Computed values

Ta2Nb2SeS3Te4, sheet
functional: PET-OMAD-S (machine-learned potential)
ΔE<sub>mix</sub> vs. isostructural 2D TaNbSe<sub>2</sub>Te<sub>2</sub> and 2D TaNbS<sub>2</sub>Te<sub>2</sub>: -0.045 meV/atom